r²SCAN predicts that CaMgCu17 [R3m] has a DOS(E_F) of 0.31 per eV per atom.